r²SCAN+rVV10 predicts that the (010) facet of CsLuCdTe3 in Cmcm, orthorhombic has a semi-local DFT electron affinity (EA) of 0.89 eV and an ionization potential (semilocal DFT) of 2.70 eV. r²SCAN+rVV10 gives the (110) surface of SnGeO4 in Cmmm (remark: from the mean of two faces 0.4 eV apart; about 0.7 eV less on a face of like energy) a semi-local DFT electron affinity (EA) of 6.37 eV and an ionization potential (semilocal DFT) of 8.26 eV.